LDA predicts that alpha-NiS in P63/mmc (-2.4% biaxial strain in the (0001) plane) has a lowest zone-centre optic mode frequency (negative when imaginary) of 131.4 cm⁻¹.